Calculated properties

Formula  Space group  Functional  Result
Cu2ZnF6  Pnnm  DFT (r2SCAN)  minimum Cu–F interatomic distance 1.88 Å; minimum Zn–F interatomic distance 2.00 Å
KMn₂InCl₈  C2/m, no. 12  hybrid DFT (HSE06)  magnitude of the largest Mn magnetic moment within atomic spheres 4.41 Bohr magnetons